Simulation summary

* monoclinic Ti$_3$VGe$_4$Si$_4$ (space group C2, monoclinic), neutral H interstitial defect, 36-atom cell: GGA-PBEsol density of states within about 0.4 eV of the Fermi energy 0.340 states/eV per atom